Within ωB97M-V//ωB97X-D3(BJ), the dipolar dissociation (DD) channel e⁻ + Si(SH)₃ → [SH]⁻ + [Si(SH)₂]⁺ + e⁻ (gas phase) (remark: not checked against measurements) is found to have a thermochemical threshold Eth(0 K) of 8.27 eV.

Within rev-vdW-DF2//r2SCAN+rVV10, the reaction O-H* + Zr(NMe2)4 → O-Zr(NMe2)3* + HNMe2 (first ligand exchange) on hydroxylated monoclinic ZrO₂(1̄11) with 4.5 bridging OH/nm² (1.33 nm² cell) (remark: not checked against measurements) is found to have an adsorption energy before reaction (negative if bound) of -2.44 eV, an energy of reaction between isolated reactants and isolated products of -2.20 eV, an energy change from the separated reactants to the separated products, at the energetically preferred site found of -2.76 eV, an E_rxn with the gaseous product still adsorbed, relative to the separated reactants of -2.79 eV and a desorption energy of the gaseous product of 0.59 eV.

Ge incorporated on the N sublattice (Ge_N) in wurtzite aluminum nitride (charge +2, spin 3/2, about C3v symmetry, nucleus: N with 4 Al at 1.84 to 1.91 Å, 3.17 Å from the atom with the most spin, mean of 6 alike) was studied in HSE06, where its isotropic ¹⁴N hfcc equals 3.44 MHz, its ¹⁴N anisotropic hyperfine constant b (A∥ = a + 2b) equals 1.25 MHz, its CQ(¹⁴N) equals 0.26 MHz, its quadrupole asymmetry parameter equals 0.41, its atomic spin population (Voronoi partitioning) equals 0.067 electrons and its integrated s spin density inside the atomic PAW sphere equals 0.004 electrons.

Within r2SCAN+rVV10, S-substitutional Te in freestanding ML 2H-WS₂ (remark: not checked against measurements) is found to have a charge-neutral formation energy, solid Te and α-S references of 1.37 eV.

Within B3LYP-D4/C-PCM, the first intermediate in the aqueous cleavage of the In-O bond of In(OH)2(H2O)-OIn(OH)2(H2O) (a cluster model of In2O3) by HO2⁻ (keeping its O-O bond) (3 further explicit waters, etchant at 1 mol/L, a path on which the metal first binds the new group; at this point: with the bond whole and a new group other than water on the metal) is found to have an In–O(leaving group) distance of 2.151 Å.

MoO₂Cl₂(ads) → MoOCl₂(ads) + O(ads) on Mo(110) at a H precoverage of 10.7 nm⁻² (1.12 nm² cell) was studied in RPBE//rev-vdW-DF2 (remark: the layer rearranges into a higher form than its reference, and a lower one may exist), where its ETS − E(gas-phase reactant) equals -1.73 eV and its difference in gas-referenced transition-state energy between the covered and clean surfaces (covered − clean) equals 1.08 eV.

Within transition-state theory on optB88-vdW//r2SCAN+rVV10, the reaction O-H* + MoCp2H2 → O-MoH2(C5H5)* + CpH (with that O pulled off the surface; MoCp2H2 = bis(cyclopentadienyl)dihydridomolybdenum) on Cu2O(100) with 5.6 bridging OH per nm² (a model of copper's native oxide) (1.43 nm² cell, gas at 10 Pa) (remark: r2SCAN+rVV10 missed its lab check on sticking probabilities; other bonds change too; with estimated vibrations) is found to have a log10(k_rev/s⁻¹) at 250 °C of 3.8.

The Au interstitial (Auᵢ) in c-silicon (net spin 1 μB at charge 0 and 0 μB at charge -1, in a metastable form at charge 0) was studied in HSE06 (remark: one charge is never the lowest (negative U); such energies were too low in their lab check), where its vertical excitation energy from the defect level to the CBM, initial charge state -1 equals 0.86 eV and its vertical optical emission energy, defect to valence band, charge -1 before capture equals 0.28 eV.

An H atom (of a hydroxyl; nearest O at 0.973 and 2.33 Å; its O has Zn at 1.98 Å (which has 4 O), Zn at 2.12 Å (4 O), In at 2.57 Å (6 O)) at interstitial H (charge -1; as a hydroxyl; nearest metals Zn at 2.5 Å, Zn at 2.5 Å, Zn at 2.7 Å, In at 2.9 Å and Zn at 3.1 Å) in amorphous In-Zn-O with In:Zn = 1:2 was studied in r2SCAN (remark: such values missed their lab check, which had only other elements; a learned potential made the glass; it may ionize in a larger cell; metals trap two of the electrons, and in HSE06 such forms are almost never as stable as charge +1; includes a lasting rearrangement of the glass), where its ²H quadrupole coupling C_Q (eQV_zz/h) equals 0.281 MHz and its η (EFG) equals 0.03.

The band of the bend of CH bonded to two C and Hf (mixed with the C-C stretch of CH bonded to two C and Hf; the highest in wavenumber of 5 such; 2 modes per cell) at the reacting site before the step O-Hf(C5H5)(NMe2)2* → O-HfH(C5H5)(NMe2)* + MeN=CH2 (earlier: HfCp(NMe2)3 binds at O-H and loses NMe2 as HNMe2) on α-cristobalite SiO₂(101) surface with 4.9 single silanol groups per nm² (1.6 nm² cell) was studied in r2SCAN+rVV10 (remark: such values missed their lab check in r2SCAN+rVV10), where its intensity-weighted mean harmonic frequency equals 1466 cm^-1 and its ν̃_harm with H replaced by ²H equals 1349 cm^-1.

Within r2SCAN+rVV10, an unsupported 2-cation-layer (001) slab cleaved from ferroelectric o-HfO₂ (Pca21) (polar axis c, 1×2 cell, with 1 × (O²⁻ added on the positive face and O²⁻ taken off on the negative face) per 52 Å² cell, faces named by its polarization as cut) (remark: not checked against measurements; the film left that phase as it relaxed, and what it became depends on the search) is found to have a d_1,2 (cation layers numbered from the P+ surface) of 2.318 Å.

Within a mean-field microkinetic model on optB88-vdW//rev-vdW-DF2 (worse than guessing on published processes), thermal ALD of CuAl2 on Al-terminated θ-CuAl2(001) from [Cu(iPr-amd)]2, then AlI3, then H2 (doses: 10 Pa for 2 s then 100 Pa for 10 s then 100 Pa for 10 s, with 5 s purges, iPr-amd: N,N'-diisopropylacetamidinate) (remark: this model missed its lab check; the precursor already loosens a ligand as it lands; the model has no sink for the precursor's carbon, so any that stays limits growth; saturation is unsure, as dense layers rebuild the surface; no growth of CuAl2, with solid C favoured; that may be false, as this functional puts deposition too far uphill; not yet steady) is found to have a net growth per cycle of aluminum at a deposition temperature of 200 °C of -0.021 atoms/nm² and a net growth per cycle of copper at a deposition temperature of 200 °C of -0.0091 atoms/nm².

the gas-phase reaction WOBr2 → WOBr + Br was studied in ωB97M(2)//PBE0-D3(BJ) (remark: not checked against measurements; a ground state's spin is unsure), where its ΔHr(T = 298 K) equals 391.6 kJ/mol.

Within LAK ΔSCF on r2SCAN geometries, amorphous In-Ga-Zn oxide (In:Ga:Zn = 3:1:2) (defect-free, quenched sample 7) (remark: such values missed their lab check; a learned potential made the glass) is found to have a Δ[EB(O 1s) − EB(In 3d)] (mean binding energies, relative to crystalline In₂O₃) of -0.01 eV, a Δ[EB(O 1s) − EB(Ga 2p)] (mean binding energies, relative to crystalline β-Ga₂O₃) of -0.43 eV and a Δ[EB(O 1s) − EB(Zn 2p)] (mean binding energies, relative to crystalline ZnO) of -0.45 eV.

Within r2SCAN-D4//ωB97X-D3(BJ), the gas-phase dissociative ionization e⁻ + ScH(OMe)2 → ScH(OMe) + OCH3⁺ (rearranged) + 2 e⁻ (remark: not checked against measurements) is found to have a thermochemical threshold Eth(0 K) of 12.30 eV.

YZn₃ [No. 62] (r2SCAN structure, axes b < a < c) was studied in HSE06, where its resistivity–mean free path product for transport along a, constant-λ approximation equals 16.8 ×10⁻¹⁶ Ω m², its resistivity–mean free path product for transport along b, constant-λ approximation equals 14.3 ×10⁻¹⁶ Ω m², its (ρ₀λ)_c, constant mean free path equals 24.7 ×10⁻¹⁶ Ω m² and its ratio λ/⟨σ⟩ of mean free path to direction-averaged conductivity (constant λ) equals 17.7 ×10⁻¹⁶ Ω m².

a regular Al-O bond near the interface of Al2O3 on As-terminated In0.5Ga0.5As(001) (1.0 Å into the amorphous Al2O3 from interface 1, the upper As-terminated (001) face of In0.5Ga0.5As against Al2O3, total charge 0, reaction: Al-O + H2 → Al-H + H-O) was studied in r2SCAN (remark: one path at one site in one model; the bonds that change differ from those named; not checked against measurements), where its forward activation energy equals 2.21 eV, its barrier height for the reverse reaction equals 0.28 eV and its reaction energy ΔEr (EFS − EIS) equals 1.94 eV.

Within HSE06 on r2SCAN+rVV10 geometries, wz-Al₀.₈₃Sc₀.₁₇N with a cation-site Ga concentration of 16.7% (stress-free, one quasi-random Al32Sc8Ga8N48 cell, uniform polarization reversal through the layered hexagonal structure) (remark: not checked against measurements) is found to have a ferroelectric switching barrier of 203.2 meV per formula unit.

Within HSE06-D3(BJ)//r2SCAN+rVV10, the reaction H* + H* → H2(g) (recombinative desorption) at neighbouring atoms of two dimers in one row (Si-H and Si-H) on otherwise clean Si(001)-2×1, with one As atom just under the site (2.36 nm² cell) (remark: not checked against measurements; a bare dimer is flat rather than buckled in some state; its electronic state is in doubt) is found to have an E_rxn to fully separated products of 2.03 eV and a reaction energy to the adsorbed products, before desorption of 2.24 eV.

Within r2SCAN, Sb incorporated on the Si sublattice (Sb_Si) in beta-silicon nitride [No. 176] (net spin 1 μB at charge 0 and 0 μB at charge -1, in a metastable form at charge 0) (remark: it has rearranged away from the named sites; one charge is never the lowest (negative U)) is found to have a configuration coordinate displacement ΔQ for the 0/-1 transition of 1.08 amu^½ Å and a peak atomic displacement for the 0/-1 charge-state pair of 0.10 Å.

Within r2SCAN+rVV10//rev-vdW-DF2, ruthenium adatoms on the (0001) face of ruthenium (1.02 nm² cell) (remark: not checked against measurements) is found to have an average formation energy per adsorbate at a coverage of 1.0 nm⁻², relative to bulk Ru of 1.37 eV and an average formation energy per adsorbate at a coverage of 15.7 nm⁻², relative to bulk Ru of 0.01 eV.

Within B2GP-PLYP-D3(BJ)//ωB97X-D3(BJ), the gas-phase dissociative ionization e⁻ + HfMeF → HfMe⁺ + F + 2 e⁻ (remark: not checked against measurements; the spin-orbit correction may lower a closed shell slightly too much) is found to have a thermochemical threshold Eth(0 K) of 13.22 eV.

Within ωB97M-V//PBE0-D3(BJ), the gas-phase reaction TaI5 + H2 → TaHI4 + HI (remark: not checked against measurements) is found to have a single-step enthalpy of the transition state relative to separated reactants at 298 K of 86.5 kJ/mol, a Δ‡G (one step, 298 K, 1 bar, from separated reactants) of 122 kJ/mol, a Δ‡G (one step, 500 K, 1 bar, from separated reactants) of 148 kJ/mol and a Δ‡G (one step, 700 K, 1 bar, from separated reactants) of 174 kJ/mol.

Within ωB97X-D3(BJ), gaseous Ru(C6H6)2⁻ (doublet, rearranged, anion of: bis(benzene)ruthenium) (remark: the ion is at best metastable) is found to have a Ru Hirshfeld charge of 0.31 e and a spin population (Hirshfeld) of the ruthenium atom of 0.41.